Within HSE06, bismuth replacing strontium (Bi<sub>Sr</sub>) in monoclinic MgSr<sub>2</sub>TeO<sub>6</sub> (C2/m) (1 out of 6) is found to have a calculated max. energy gap near E<sub>F</sub> of 3.181 eV and a calculated E<sub>LUMO</sub> − E<sub>HOMO</sub> of 0.000 eV.

The (100) surface of U3O8 (Cmmm) (6.9 Å film) was studied in r²SCAN, where its surface energy σ equals 0.6 J m⁻².

Selenium replacing cadmium (Se<sub>Cd</sub>) in Sr2PbO4-type cadmium orthostannate (1 out of 8) was studied in LDA (remark: doubtful: it includes the strain energy of another functional's geometry), where its substitutional energy equals 3.4 eV.

The (11-20) surface of rhombohedral ZnNiCaSr (R3m) (6.3 Å thin film) was studied in r²SCAN, where its mean distance to the closest neighbouring atom equals 2.678 Å, its geometric slab thickness excluding atomic radii equals 4.351 Å and its shortest interatomic distance equals 2.304 Å.

cubic Cu<sub>2</sub>P (Fm-3m) was studied in PBEsol, where its heat of formation equals -0.1 eV/atom.

rhombohedral GaLuO<sub>3</sub> (R-3c) was studied in DD-r²SCANH, where its calculated bandgap equals 6.7 eV.

Within r²SCAN, ZrNi8 (I4/mmm) is found to have a D<sub>calc</sub> of 8.947 g cm⁻³, a mean distance to the closest neighbouring atom of 2.443 Å, an a-axis lattice constant of 7.613 Å, a length of lattice vector c of 3.591 Å and an average bond length from Ni to its 12 closest atoms of 2.532 Å.

Within r²SCAN, Nb substituting for Hf (site 1 of 2) in Hf2WTiO8 (Pm) (1 in 4) (remark: doubtful: the cells may be in different spin or electronic states, so their differences needn't come from the stated change) is found to have a total spin magnetic moment of the cell of 2.999 μB.

Al substituting for Ga in AgGaSe2 (P-4m2) (1 in 8) was studied in MACE-MPA-0+D3(BJ) (machine-learned potential), where its substitutional energy equals -0.6 eV.

Within r²SCAN-L, In substituting for Ir in RuIrNi2Al4 (R-3m) (1 in 4) is found to have a density of states N(E) averaged over approximately E<sub>F</sub> ± 0.4 eV of 0.476 states/eV per atom.

Within PET-MAD-S 1.6 (machine-learned potential), the (100) surface of tetragonal Zn<sub>2</sub>SnSb<sub>2</sub> (I4cm) (16.6 Å thin film) is found to have a surface energy σ of 0.4 J m⁻².

Within PBEsol, Li substituting for Pd in Zr2PdAu3 (P4mm) (1 in 4) is found to have a density of states N(E) averaged over approximately E<sub>F</sub> ± 0.4 eV of 0.453 states/eV per atom.

Within DD-r²SCANH, lead replacing tin (Pb<sub>Sn</sub>) in orthorhombic ordered HfSn<sub>0.5</sub>Ge<sub>0.5</sub>O<sub>4</sub> (Cmm2) (1 out of 4) is found to have a calculated max. energy gap near E<sub>F</sub> of 4.644 eV and a calculated E<sub>LUMO</sub> − E<sub>HOMO</sub> of 4.644 eV.

Within WC, a neutral H interstitial in CaF2 (P-62m) (27-atom cell) is found to have a total spin magnetic moment of the cell of 1 μB and a maximum local spin moment of 0.366 μB.

Within HSE06, the (10-10) surface of trigonal Cu<sub>2</sub>RhMg<sub>3</sub> (P-3m1) (15.2 Å thin film) is found to have a work function φ of 3.8 eV.

Within r²SCAN, a neutral zinc vacancy (V<sub>Zn</sub>) in tetragonal AlZnFe<sub>2</sub> (P4/mmm) (32-atom host supercell) (remark: doubtful) is found to have a total spin magnetic moment of the cell of 38.36 μB.